compound & system & functional & remark & segregation energy from the same sort of site in bulk RuAl (negative if bound) at the most stable site [eV] \\
\hline
CsCl-type RuAl Σ3 (111)[1-10] symmetric tilt boundary with Ti replacing Al & 1.62 at/nm² of solute & RPBE & not checked against measurements; the solute's site lies off the boundary plane & 0.24 \\